First-principles data

- ordered AlP<sub>0.8</sub>As<sub>0.2</sub> (Imm2, No. 44): PET-OMAD-S (machine-learned potential) cell volume per atom 20.9 Å³ per atom